Simulation summary

With r2SCAN with semicore states, we obtain for an O atom (bonded to 1 In, 1 Ga and 2 Zn at 1.89 to 2.20 Å) in a-In–Ga–Zn–O with cation ratio In:Ga:Zn = 2:1:3 (defect-free, quenched sample 5) (remark: such values missed their lab check; a learned potential made the glass) a quadrupole coupling C_Q of ¹⁷O of 3.38 MHz.

With r2SCAN+rVV10, we obtain for a free-standing (001) film of 6 cation layers cut from polar orthorhombic (Pca21) Hf0.5Zr0.5O2 (polar axis c, Hf and Zr in alternate planes, 1×2 cell, with 2 × (OH⁻ added on the positive face and H⁺ added on the negative face), doped with 1 Ti for Hf per 53 Å² cell, dopants in the outermost cation layer at the polarization's positive face) (remark: not checked against measurements) a mean change on doping in the bond vectors of cation layer 1 (counted from the polarization's positive face) of 0.10 Å, a mean change on doping in the bond vectors of cation layer 2 (counted from the polarization's positive face) of 0.04 Å, a mean change on doping in the bond vectors of cation layer 3 (counted from the polarization's positive face) of 0.01 Å, a mean change on doping in the bond vectors of cation layer 4 (counted from the polarization's positive face) of 0.01 Å, a mean change on doping in the bond vectors of cation layer 5 (counted from the polarization's positive face) of 0.00 Å and a mean change on doping in the bond vectors of cation layer 6 (counted from the polarization's positive face) of 0.00 Å.

Calculations on interstitial Cl diffusion in Nb (#229) with r2SCAN+rVV10 + harmonic transition-state theory on rescaled r2SCAN geometries and vibrations (remark: not checked against measurements) yield a log10 of the diffusivity in m²/s (100 °C) of -21.3, a log10 of the diffusivity in m²/s (400 °C) of -14.9, a log10 of the diffusivity in m²/s (800 °C) of -11.9, an activation energy of diffusion (Arrhenius slope at 400 °C) of 1.08 eV and a log10 of the diffusion prefactor D0 in m²/s (400 °C) of -6.8.

Calculations on NaCl-type AlN with zinc substituting for 4.17% of the cations and oxygen for 4.17% of the anions (stress-free, one quasi-random Al46Zn2N46O2 cell) with DFT (LDA) (remark: not checked against measurements) yield a lattice constant a of 4.022 Å.